Calculated properties

compound; case; method; remark; result
gaseous ZrCl3(NEtMe)⁻; doublet, anion of: trichloro(ethylmethylamido)zirconium; ωB97X-D3(BJ); -; widest Cl–Zr–N angle 126 degrees
clean TiN(100) surface; "reaction [C4H9O3P]H* + MoCl5 → [C4H9O3P]MoCl4* + HCl at a full inhibitor layer of butylphosphonic acid (bound by BuPO3H2 → PC4H10O3* + ½ H2; 5.6 per nm²), less one molecule per cell,, 1.78 nm² periodic slab, gas held at 10 Pa"; transition-state theory on r2SCAN+rVV10; "not checked against measurements; an unconfirmed saddle; each molecule is taken to wait as the bound ion; other bonds change too; the adsorbed precursor is ionized, so this holds only at about one per cell; the separated products may be too high; with estimated vibrations"; "log10 of net reaction events per site per second at 250 °C, disregarding competing reactions 1.2; log10 of net reaction events per site per second at 400 °C, disregarding competing reactions 2.4; log10 of net reaction events per site per second at 550 °C, disregarding competing reactions 1.6"
MoO(NH3)Cl4* dissociation to MoOCl4* + NH3* on β-Mo2N(001) (Mo/N termination); -; harmonic transition-state theory on optB88-vdW//rev-vdW-DF2; "the same calculation in rev-vdW-DF2 missed its lab check on barriers; the program warned about an electronic state; only an estimate, as no saddle converged; further bonds break past the saddle"; log10 of the reverse rate coefficient in s⁻¹ per surface site at 300 °C, for unit coverages of the reacting species -0.8
Zn-doped polar orthorhombic ZrO2 (Pca2₁) with Zn on 3.12% of cation sites and charge-compensating vacancies on 1.56% of O sites; zero external stress, random alloy modelled by one Zr31ZnO63 SQS; r2SCAN+rVV10; not checked against measurements; average high-frequency dielectric constant ε_∞ 5.01
non-crystalline In-Ga oxide of metal composition In:Ga = 1:1; "Ga atom (bonded to 5 O; 3.51 Å from the defect) at an O vacancy (charge 0; the missing O was bonded to 3 In and 1 Ga; nearest metals Ga at 1.7 Å, In at 2.0 Å, In at 2.5 Å, In at 2.7 Å and In at 3.2 Å)"; LAK on r2SCAN geometries; "such values missed their lab check; a learned potential made the glass; it may ionize in a larger cell"; ⁷¹Ga C_Q 18.3 MHz
gaseous Sr(OH); name: hydroxostrontium; binary-encounter-Bethe (BEB) theory on Hartree-Fock orbitals with an ωB97M-V threshold; not checked against measurements; "total cross section for ionization by electron impact at 50 eV 7.29 Å²; total cross section for ionization by electron impact at 70 eV 6.86 Å²; total cross section for ionization by electron impact at 100 eV 6.15 Å²; total cross section for ionization by electron impact at 200 eV 4.48 Å²; total cross section for ionization by electron impact at 500 eV 2.50 Å²; total cross section for ionization by electron impact at 1000 eV 1.49 Å²"
low-density amorphous InGaZnO4 (5.53 g/cm³); "O atom (bonded to 3 In; 3.50 Å from the defect) at interstitial H (charge +1; as a hydroxyl; nearest metals In at 2.7 Å, In at 2.7 Å, Ga at 2.9 Å, In at 3.6 Å and Ga at 4.0 Å)"; DFT-r2SCAN; "such values missed their lab check; a learned potential made the glass"; "¹⁷O quadrupolar coupling constant C_Q 5.48 MHz; electric-field-gradient (EFG) asymmetry η 0.14"
O_i near the SiO2/Si3N4 interface; 0.5 Å from interface 1 in a-Si3N4, bonded to 2 Si for q = +1 and to 2 Si for q = -2; DFT-HSE06; one site in one model; "net spin polarization N↑ − N↓ in charge state 0 0.00 μ_B; shortest bond length of the O atom, to Si, charge state 0 1.613 Å; IAO partial charge on O (charge state 0) -0.91 e"